Computed values

According to optB88-vdW//rev-vdW-DF2, the reaction Al(C2H5)3Cl* → Al(C2H5)2Cl* + C2H5* on Al-terminated Al3Ta(110) (remark: the same calculation in rev-vdW-DF2 missed its lab check; only an estimate, as no saddle converged) has an activation barrier relative to the adsorbed reactant of 0.41 eV.
According to rev-vdW-DF2, the reaction N(CH3)2* → CH3NCH2* + H* on Si-terminated CoSi2(111) (remark: this method missed its lab check) has an activation barrier relative to the adsorbed reactant of 1.22 eV.
At the rev-vdW-DF2 level, dissociation of adsorbed HCHO into adsorbed HCO and an adsorbed H atom on Si-terminated MnP-type RhSi(011) (axes b < a < c) (remark: this method missed its lab check) shows an activation barrier relative to the adsorbed reactant of 0.93 eV and an ETS − E(gas-phase reactant) of -0.70 eV.
According to optB88-vdW//rev-vdW-DF2, the reaction Sc(CH3C(CH2)CH3)Cp2* → ScCp2* + CH3C(CH2)CH3* on Al/Sc-terminated Al3Sc(111) (remark: the same calculation in rev-vdW-DF2 missed its lab check; the path may rise further; only an estimate, as no saddle converged) has an activation barrier relative to the adsorbed reactant of 0.04 eV.
According to optB88-vdW//rev-vdW-DF2, the dissociation of adsorbed CH2CH(C)O into adsorbed CHCH(C)O and H on Rh(211) (remark: the same calculation in rev-vdW-DF2 missed its lab check) has an activation barrier relative to the adsorbed reactant of 1.05 eV.
At the optB88-vdW//rev-vdW-DF2 level, CH2OH(a) → HCHO(a) + H(a) on the Si-terminated (111) face of TiSi2, Strukturbericht C54 (remark: the same calculation in rev-vdW-DF2 missed its lab check) shows an activation barrier relative to the adsorbed reactant of 0.70 eV.
At the rev-vdW-DF2 level, the reaction cyclo[CH(O)CHCHCHCHCH]* → cyclo[CCH(O)CHCHCHCH]* + H* on Mo(111) (remark: this method missed its lab check) shows an activation barrier relative to the adsorbed reactant of 0.69 eV.
According to optB88-vdW//rev-vdW-DF2, the reaction AlH(iPr-amd)* → Al(iPr-amd)* + H* on Al/Co-terminated CoAl(110) (iPr-amd: N,N'-diisopropylacetamidinate) (remark: the same calculation in rev-vdW-DF2 missed its lab check; the program warned about an electronic state) has an activation barrier relative to the adsorbed reactant of 0.07 eV.
According to rev-vdW-DF2, CHCO* → CH* + CO* on Ir(111) (remark: this method missed its lab check) has an activation barrier relative to the adsorbed reactant of 0.41 eV.
According to RPBE//rev-vdW-DF2, Al(C2H5)Cl2(ads) → AlCl2(ads) + C2H5(ads) on γ-TiAl(110) with Al termination (remark: only an estimate, as no saddle converged) has an activation barrier relative to the adsorbed reactant of 0.46 eV and an ETS − E(gas-phase reactant) of -0.50 eV.
At the optB88-vdW//rev-vdW-DF2 level, the reaction Al(CH3CH(CH2)CH3)3I* → Al(CH3CH(CH2)CH3)2I* + CH3CH(CH2)CH3* on Al-terminated Al3Ti(110) (remark: the same calculation in rev-vdW-DF2 missed its lab check) shows an activation barrier relative to the adsorbed reactant of 0.94 eV.
At the RPBE//rev-vdW-DF2 level, the reaction cyclo[CH(Si)CHCHCHCH]* → (Cp)* + Si* on Sc/Si-terminated ScSi(010) (axes c < a < b) (remark: the saddle has no imaginary mode on a rigid slab) shows an activation barrier relative to the adsorbed reactant of 0.28 eV.